Q: What does r²SCAN+U give for Na2FeO3 [Cmc21, no. 36]?
A: The ρ is 3.41 g/cm^3.

Task: estimate the DFT (PBE) result for Ce3Pd3Bi4 [I-43d, no. 220].
Answer: ρ 10.26 g/cm^3, E_compound − E_competing phases -23 meV per atom and E_coh 4.23 eV atom⁻¹

Task: estimate the DFT (PBE) result for YRhP [P63/mmc].
Answer: ρ 6.59 g/cm^3, E_compound − E_competing phases 29 meV per atom, E_coh 5.72 eV atom⁻¹ and DOS(E_F) 0.64 per eV per atom

Task: estimate the DFT (r2SCAN) result for diopside (CaMgSi2O6) [C2/c].
Answer: ρ 3.27 g/cm^3, E_compound − E_competing phases -16 meV per atom and E_coh 6.21 eV atom⁻¹
As measured, it has a density of 3.22 g/cm³ (diopside).

Q: What does DFT (r2SCAN) give for Na4CuCoS4 [I222, no. 23]?
A: The ρ is 2.87 g/cm^3, the E_compound − E_competing phases is 27 meV per atom and the E_coh is 3.41 eV atom⁻¹.

Q: What does DFT (r2SCAN) give for Sr2Cu3Ga [P6/mmm, no. 191]?
A: The ρ is 5.25 g/cm^3, the E_compound − E_competing phases is 68 meV per atom, the E_coh is 3.16 eV atom⁻¹ and the DOS(E_F) is 0.50 per eV per atom.

Task: estimate the DFT (r2SCAN) result for TiNbHg8 [Pm-3m, no. 221].
Answer: ρ 10.27 g/cm^3, E_compound − E_competing phases 277 meV per atom, E_coh 1.22 eV atom⁻¹ and DOS(E_F) 0.61 per eV per atom

Task: estimate the r²SCAN+D4 result for LuO(NO3) [Pcca, no. 54].
Answer: ρ 6.30 g/cm^3